We ran r²SCAN on TaNiSi in F-43m (+1% biaxial strain in the (001) plane) and found that its basal-plane ρλ is 9.501 10⁻¹⁶ Ω m², its ρλ along the c-axis is 9.583 10⁻¹⁶ Ω m², its ΔE vs. the undeformed cell is 2.713 meV atom⁻¹ and its mean in-plane stress (negative in compression) is 2.908 GPa.
We ran GAM on KBaTi2O6 in Fm-3m (remark: doubtful) and found that its K_0 is 145 GPa.